Computed values

formula  case  method  remark  result
diamond (Fd-3m) with 1.56% of the C atoms replaced by Ge (2.8×10²¹ cm⁻³)  without spin-orbit coupling, periodic arrangement of neutral dopant atoms, undoped bulk r2SCAN cell dimensions  r²SCAN  not checked against measurements  doping-induced valence band edge shift (aligned at the host cores) 0.208 eV; Bloch character retained by the valence band edge 89 %; Ge contribution to the valence band maximum 5.8 %; CBM energy of the doped crystal relative to the pristine CBM, after alignment at the host cores -0.019 eV; CBM spectral weight 96 %; germanium character of the conduction band edge 3.6 %
Se-site-doped 2H-MoSe₂ (P63/mmc) with an atomic ratio Ge/(Se + Ge) of 2.08% (6.7×10²⁰ cm⁻³)  layered crystal in bulk form, neutral dopant superlattice, r2SCAN+rVV10 cell parameters of the undoped host, SOC excluded  TASK on r2SCAN+rVV10 geometries  not checked against measurements  doping-induced valence band edge shift (aligned at the host cores) -0.077 eV; Bloch character retained by the valence band edge 82 %; Ge contribution to the valence band maximum 2.9 %; CBM energy of the doped crystal relative to the pristine CBM, after alignment at the host cores 0.012 eV; CBM spectral weight 96 %; germanium character of the conduction band edge 0.1 %
chlorine-doped ZnSe (F-43m) with a dopant concentration of 6.9×10²⁰ atoms/cm³ (3.12% of the selenium replaced)  without spin-orbit coupling, periodic arrangement of neutral dopant atoms, undoped bulk r2SCAN cell dimensions  HSE06 on r2SCAN geometries  not checked against measurements  doping-induced valence band edge shift (aligned at the host cores) -0.078 eV; Bloch character retained by the valence band edge 97 %; Cl contribution to the valence band maximum 0.6 %; CBM energy of the doped crystal relative to the pristine CBM, after alignment at the host cores -0.159 eV; CBM spectral weight 98 %; chlorine character of the conduction band edge 1.5 %
nitrogen-doped ZnSe (F-43m) with a dopant concentration of 6.9×10²⁰ atoms/cm³ (3.12% of the selenium replaced)  without spin-orbit coupling, periodic arrangement of neutral dopant atoms, undoped bulk r2SCAN cell dimensions  LAK on r2SCAN geometries  not checked against measurements  doping-induced valence band edge shift (aligned at the host cores) 0.030 eV; Bloch character retained by the valence band edge 96 %; N contribution to the valence band maximum 3.2 %; CBM energy of the doped crystal relative to the pristine CBM, after alignment at the host cores -0.143 eV; CBM spectral weight 93 %; nitrogen character of the conduction band edge 2.8 %